{"formula": "zincblende GaAs", "sg": "F-43m", "case": "complex formed by a Se atom occupying an As lattice site and a vacancy on the As sublattice, net spin 0 μB at charge +2 and 1 μB at charge +1", "xc": "HSE06 hybrid DFT", "remark": "one charge is never the lowest (negative U); the pair isn't bound at some charges; one vibration describes it poorly; such values missed their lab check", "Huang Rhys factor (charge +2, from the geometry of charge +1)": 49, "effective phonon energy (charge +2, along the +2/+1 configuration coordinate) [meV]": 11, "Huang Rhys factor (charge +1, from the geometry of charge +2)": 37, "effective phonon energy (charge +1, along the +2/+1 configuration coordinate) [meV]": 14}